Computed values

When Ba3TeO6 (space group P-1, triclinic) is calculated with r²SCAN, the net magnetic moment μ is 0.00 Bohr magnetons per atom.